According to HSE06, cadmium at the aluminum position (Cd_Al) in α-aluminium oxide (ground-state configuration in each charge state) (remark: the supercell may bias an open shell's anisotropy; not checked against measurements) has a change in formation energy at a hydrostatic volume change of -1.5% (charge 0) of 268 meV, a change in formation energy at a hydrostatic volume change of +1.5% (charge 0) of -262 meV, a change in formation energy at -2% biaxial strain in the (001) plane (charge 0) of 615 meV, a change in formation energy at +2% biaxial strain in the (001) plane (charge 0) of -610 meV, a change in formation energy at -1% strain under uniaxial stress along [100] in the most favourable orientation (charge 0) of 82 meV and a change in formation energy at +1% strain under uniaxial stress along [100] in the most favourable orientation (charge 0) of -134 meV.
According to ωB97M-V//ωB97X-D3(BJ), the gas-phase dissociative electron attachment e⁻ + TaCl4(NEtMe) → TaCl3(NEtMe)⁻ + Cl (remark: not checked against measurements; a ground state's spin is unsure; spin-contaminated) has a thermochemical threshold energy at 0 K of 2.58 eV.
According to DD-RSH-CAM, fluorine at the silicon position (F_Si) in B20 ruthenium monosilicide (remark: an unsure finite-size correction; a charge may not be stable; this method missed its lab check on levels) has a zero phonon line (electron capture at charge 0) of 0.29 eV, a relaxation energy (electron capture at charge 0) of 0.17 eV, a mean phonon energy (electron capture at charge 0) of 28 meV, a lower bound on the Huang Rhys factor (electron capture at charge 0) of 6.1 and a classical barrier to nonradiative capture (electron capture at charge 0) of 0.02 eV.
At the r2SCAN+rVV10 level, an unsupported 5-cation-layer (111) slab cleaved from ferroelectric o-ZrO2 (Pca21) (polar axis [001], coverage of 2 H2O per 46 Å² on each face, with 1 H⁺ per 46 Å² shifted from the positive face to the negative face) (remark: not checked against measurements; sensitive to the arrangement of H; the k-mesh can miss a band edge) shows an ionisation energy (polarization's positive face) of 6.17 eV, an ionisation energy (polarization's negative face) of 6.65 eV, an electron affinity (polarization's positive face) of 1.79 eV, an electron affinity (polarization's negative face) of 2.26 eV and a computed band gap (counting any surface states) of 4.39 eV.
According to CCSD(T)//ωB97X-D3(BJ), the reaction BCl(PH3)(g) + e⁻ → BCl(g) + PH3⁺(g) + 2e⁻ (remark: not checked against measurements; a ground state's spin is unsure; the neutral has a lower form) has a thermochemical threshold energy at 0 K of 9.81 eV.
According to rev-vdW-DF2, Co2Al5 (P63/mmc) has a highest phonon frequency, without LO-TO splitting of 451 cm-1, a zero-point energy of 0.047 eV/atom and a vibrational entropy at 298 K per mole of formula units of 163.9 J/(mol K).
At the B2GP-PLYP-D3(BJ)//ωB97X-D3(BJ) level, the gas-phase dissociative electron attachment e⁻ + Si(NMe2)(OMe)2 → Si(NMe2)(OMe) + OCH3⁻ (remark: not checked against measurements) shows a thermochemical threshold energy at 0 K of 1.28 eV.
At the ωB97M(2)//PBE0-D3(BJ) level, the gas-phase reaction Ru(EtCp)2 → Ru(EtCp) + EtCp (remark: not checked against measurements; far from the other functionals) shows a reaction enthalpy at 298 K of 628.7 kJ/mol.
At the r2SCAN+rVV10 on rescaled rev-vdW-DF2 geometries level, a single Cu-for-Co substitution 0.9 Å under the mixed Co–Si termination of CoSi(100) (remark: the same calculation in rev-vdW-DF2 missed its lab check on pure metals; the slab may have a lower magnetic state; the clean slab may be magnetic) shows a substitution energy (Cu taken from solid Cu, Co returned to ferromagnetic solid Co) of 0.73 eV.
At the CCSD(T)//ωB97X-D3(BJ) level, the reaction ZrCl(NH2)3(g) → Zr(NH2)3(g) + Cl(g) (remark: not checked against measurements) shows a bond dissociation energy at 0 K of 5.21 eV.
According to a collision-limit estimate on PBE0-D3(BJ), the gas-phase reaction SePhCl → SeCl + Ph (remark: not checked against measurements) has a log10 of an upper bound on the high-pressure rate constant in s⁻¹ (200 °C) of -14.9, a log10 of an upper bound on the high-pressure rate constant in s⁻¹ (300 °C) of -9.2 and a log10 of an upper bound on the high-pressure rate constant in s⁻¹ (400 °C) of -5.1.
According to HSE06 (relaxed in HSE06), Cl on O's site in amorphous In-Ga oxide (In:Ga = 1:1) (at an O site originally bonded to Ga at 2.02 Å, In at 2.09 Å, In at 2.17 Å, In at 2.33 Å, Fermi level at the conduction band minimum, against ½Cl2 and ½O2) (remark: a learned potential made the glass; not checked against measurements; one site in one model; the ion has left its site, so it's more like an interstitial near a neutral vacancy) has a formation energy (charge -1) of 2.69 eV.